Calculated properties

Compound & Space group & Case & Functional & Remark & Result \\
\hline
Co at the Σ9 (221)[1$\bar{1}$0] symmetric tilt boundary in face-centred cubic Rh & - & sitting substitutionally on Rh positions, solute excess counted as 2.31 solute atoms per nm² & PBEsol + Landauer transport & the same calculation in r2SCAN missed its lab check on pure metals' clean boundaries; the functionals differ widely on the added resistance; what a magnetic solute adds depends strongly on the functional; may not be converged & specific resistance of one spin channel alone (spin up) 0.818 fΩ m²; specific resistance of one spin channel alone (spin down) 0.858 fΩ m² \\
amorphous oxide with a metal composition of In:Ga:Zn = 2:1:2 & - & O atom (neighbours In at 2.09 Å (which has 4 O), In at 2.12 Å (5 O), Zn at 2.17 Å (4 O), In at 2.18 Å (5 O); 2.32 Å from the defect) at an O vacancy (charge +2; the missing O was bonded to 2 In, 1 Ga and 1 Zn; nearest metals Ga at 2.1 Å, Zn at 2.4 Å, In at 2.4 Å, In at 2.7 Å and Ga at 3.0 Å), convolved with a 1 eV broadening function, energies calibrated on the observed peak of ZnO & r2SCAN with half a core hole & such values missed their lab check; a learned potential made the glass; includes a lasting rearrangement of the glass & onset of the O K-edge absorption (where the cross-section reaches 0.25 Mb) 531.56 eV; centroid of the O K-edge absorption (over 528 to 548 eV) 538.38 eV; peak energy of the O K-edge absorption (1st of 4 peaks) 533.5 eV; peak energy of the O K-edge absorption (2nd of 4 peaks) 535.0 eV; peak energy of the O K-edge absorption (3rd of 4 peaks) 538.9 eV; peak energy of the O K-edge absorption (4th of 4 peaks) 542.4 eV \\
the reaction AlH(N(CH3)3)* → Al(N(CH3)3)* + H* on Al-terminated Ni2Al3(10-11) & - & - & optB88-vdW//rev-vdW-DF2 & this method puts whole depositions too far uphill & reaction energy (each species adsorbed separately) -0.31 eV \\
beta-N$_4$Si$_3$ & P6$_3$/m & Mg$_\text{Si}$-Si$_\text{N}$ pair, lowest-energy configuration for each charge state & HSE06 & its two charges lie on unlike sites or axes; not checked against measurements & transition level above valence band (+3/+1) 2.19 eV; pressure coefficient of the transition level's height above the valence band (+3/+1) 4 meV/GPa; pressure coefficient of the transition level's depth below the conduction band (+3/+1) 10 meV/GPa \\
clean Cu$_2$O(111) surface & - & surface Cu atom (bonded to O, and to Cl of the adsorbate; 0.6 Å below the adsorbate-free surface's top heavy atom) beside intact adsorbed SiMe3Cl, at a coverage of 0.81/nm² & r2SCAN on r2SCAN+rVV10 geometries & another termination may be more stable; the surface is metastable, as it has a lower form; includes a rearrangement of the slab; at best metastable, as a reacted form is lower & Bader charge of Cu (ground state) 0.49 e; Bader charge of Cu (with the core hole, counting its charge) 1.04 e \\
beta-Ga2O3 & C2/m & N on O's site next to a vacancy of O, on the O site with 4 Ga neighbours at a mean 2.01 Å and the O site with 4 Ga neighbours at a mean 2.01 Å, net spin 1 μB at charge +2 and 0 μB at charge +1, in a metastable form at charge +2 & HISS & this method missed its lab check & transition level above valence band (+2/+1) 1.75 eV; transition level below conduction band (+2/+1) 3.65 eV \\
w-AlN & - & Ti$_\text{Al}$-Zr$_\text{Al}$ pair, charge 0, spin 1, about Cs symmetry, nucleus: Al with 4 N at 1.88 to 1.91 Å, 3.02 Å from the atom with the most spin, mean of 2 alike & r2SCAN on HSE06 geometries & the ground state is unsure & quadrupole coupling eQVzz/h of ²⁷Al -1.91 MHz; net spin on the atom (in its Voronoi cell) 0.003 electrons \\
wurtzite Zn0.67Mg0.33O with S on 8.33% of the anion sites & - & stress-free, one quasi-random Zn32Mg16O44S4 cell & LDA & not checked against measurements & lattice constant a 3.247 Å; lattice constant c 5.200 Å \\
wurtzite ZnO with Zr on 2.08% of the cation sites and compensating vacancies on 2.08% of the cation sites & - & stress-free, one quasi-random Zn46ZrO48 cell & HSE06 & this method missed its lab check & computed band gap (counting any defect levels) 2.33 eV \\
rutile TiO2 & P42/mnm & Co on Ti's site, net spin 4 μB at charge -1 and 3 μB at charge -2 & HSE06 & the spin is unsure; depends on the cell's size; such values missed their lab check & emission width at 0 K (electron capture at charge -1) 0.48 eV \\
bare Cu(110) surface & - & ordered monolayer of the carboxylic acid C9H18O2 (R-COOH → RCOO* + ½ H2, R = octyl), 5.58 molecules/nm², 1 per cell & r2SCAN+rVV10 on rev-vdW-DF2 geometries & this kind of calculation missed its lab check; such changes were mostly too negative; a thicker slab binds a little more weakly & change in work function on coating -0.05 eV \\
wurtzite OZn & - & Cu$_\text{Zn}$-V$_\text{Zn}$ pair, total magnetic moment 3 μB for q = 0 and 2 μB for q = -1 & DD-r2SCAN & a lower electronic state was found; the carrier changes its orbital on the way; such barriers missed their lab check, and real ones can be far lower & Marcus capture barrier (electron capture at charge 0) 0.41 eV; Marcus capture barrier (hole capture at charge -1) 0.05 eV \\
third transition state in the aqueous cleavage of the Sn-O bond of SnF3-OSi(OH)3 (a cluster model of a silicate of Sn) by HF2⁻ & - & 3 further explicit waters, etchant at 1 mol/L, a path on which the metal first binds the new group; at this point: 2 H transfers & B3LYP-D4/C-PCM & - & Sn-O distance (bond to the leaving group) 2.117 Å; magnitude of the imaginary frequency 377 cm-1 \\
SiO$_2$(101) (α-cristobalite, 4.9 single silanols/nm²) & - & reaction O-H* + Si(OMe)4 + H2O → O-Si(OMe)3* + MeOH + H2O (first ligand exchange), 1.63 nm² supercell & r2SCAN+rVV10 & this method missed its lab check on barriers; the saddle covers only part of the step & activation barrier (from the adsorbed state) 1.16 eV; transition-state energy (relative to the separated reactants) -0.76 eV; reverse barrier (from the adsorbed products) 1.09 eV \\
HF$_2$⁻-induced cleavage of the Si-C bond of SiF$_3$-CH$_2$Cl in water (cluster model of an as-deposited or plasma-treated low-k film) & - & 3 extra explicit H2O, [etchant] = 1 M, associative pathway & ωB97M-V/SMD//B3LYP-D4 & this method missed its lab check; no saddle was found, so a constrained structure stands in for it & Gibbs energy of the first transition state relative to the separated reactants (Si-F forms, 25 °C) 28.2 kJ/mol \\
Ru2Al3 & I4/mmm & Ti migration by the vacancy mechanism, on Ru's site, paired with a vacancy of Ru, rich limits set by the pure elements or spontaneous vacancies, ignoring other compounds & r²SCAN & this method missed its lab check; a structure wasn't relaxed in its final electronic state; an upper bound; diffusion in real samples may be far faster & activation energy of diffusion with equilibrium vacancies (Ru-rich) 5.74 eV; activation energy of diffusion with equilibrium vacancies (Al-rich) 3.83 eV \\
Al_4 on hydroxylated monoclinic HfO$_2$($\bar{1}$11) (2.3 terminal, 2.3 bridging OH per nm²) & - & lowest in energy among the flat-lying isomers & r2SCAN+rVV10 & the flat form isn't level & shortest Al-Al distance within the cluster 2.47 Å; shortest distance to a surface O atom 1.80 Å; net Hirshfeld spin moment on the cluster 0.0 μB; adhesion energy against the free cluster frozen in this shape (positive if bound) 5.00 eV \\
otherwise hydrogen-saturated 2×1 silicon (001) surface & - & band of the C-Si stretch of SiH2 bonded to C and Cl (mixed with the Si-C stretch of C bonded to four Si; one mode per cell) at the reacting site after the step SiH2Cl2(g) → SiH2Cl* + Cl* (at the two atoms of one dimer (bare Si and bare C)), cell area 2.4 nm² & r2SCAN+rVV10 & not checked against measurements; the product may have lower forms & infrared intensity (per cell, field normal to the surface) 48 km/mol \\
a-HfO$_2$/a-InGa$_3$Zn$_2$O$_8$ stack & - & O atom (bonded to 3 Ga at 1.86 to 1.87 Å; 2.9 Å from the defect's centre; 3.3 Å into the amorphous InGa3Zn2O8 from the interface) at an O vacancy with added F (charge +1; 1.1 Å into the amorphous InGa3Zn2O8 from the interface) in a stack & PBEsol ΔSCF on HSE06 geometries & atoms' shifts narrowly missed their lab check; one small model of the interface; includes a wider rearrangement of the stack & core-level O 1s binding-energy shift (relative to the same atom without the defect) 0.77 eV; initial-state part of the O 1s shift (relative to the same atom without the defect) 0.55 eV; final-state (screening) part of the O 1s shift (relative to the same atom without the defect) 0.22 eV \\
freestanding graphene & - & one impact of a neutral 25 eV Ar atom, incident at 90° to the surface plane, undeflected path 0.76 Å from one C and 0.86 Å from a second, both in the topmost layer, target temperature 0 K, depth increasing inward from the highest host atom & r2SCAN molecular dynamics & one trajectory, not a mean & kinetic energy of the projectile (at 74.2 fs) 1.21 eV; kinetic energy of the projectile (at 99.3 fs) 1.32 eV \\
gaseous MnBr2 & - & name: manganese dibromide & binary-encounter-Bethe (BEB) theory on G0W0 levels//ωB97X-D3(BJ) & not checked against measurements & total electron-impact ionization cross section at 12 eV 0.632 Å²; total electron-impact ionization cross section at 15 eV 2.75 Å²; total electron-impact ionization cross section at 20 eV 5.74 Å²; total electron-impact ionization cross section at 30 eV 9.26 Å²; total electron-impact ionization cross section at 50 eV 11.6 Å²; total electron-impact ionization cross section at 70 eV 11.9 Å² \\
insertion reaction TaF$_5$ + SiCl$_2$ → Ta(SiCl$_2$F)F$_4$ in the gas phase & - & - & ωB97M-V//ωB97X-D3(BJ) & this method missed its lab check on transition metals' reaction enthalpies & Gibbs energy of reaction at 200 °C and 1 bar -16.0 kJ/mol; Gibbs energy of reaction at 300 °C and 1 bar 0.7 kJ/mol; Gibbs energy of reaction at 400 °C and 1 bar 17.3 kJ/mol \\
the reaction SiH3CH3* → CH3* + SiH3* on Si-terminated TaSi2(10-12) precovered with 3.9 N(CH3)2 per nm² & - & 1.53 nm² cell & RPBE//rev-vdW-DF2 & an adsorbed state may be short-lived; the layer rearranges into a higher form than its reference, and a lower one may exist; only an estimate, as no saddle converged; the reactant is unbound in this method, so this means little & activation barrier from the adsorbed reactant 3.44 eV \\
the reaction Ru(C2H5)Cp(CO)2(g) + 71/12 O3(g) → Ru(s) + 9 CO2(g) + 13/4 H2(g) + 7/4 H2O(g) & - & - & optB88-vdW//rev-vdW-DF2 & this method missed its lab check, putting depositions too far uphill & electronic reaction energy -44.50 eV; reaction free energy with each gas at 1 bar (200 °C) -49.00 eV; reaction free energy with each gas at 1 bar (300 °C) -49.88 eV; reaction free energy with each gas at 1 bar (400 °C) -50.75 eV \\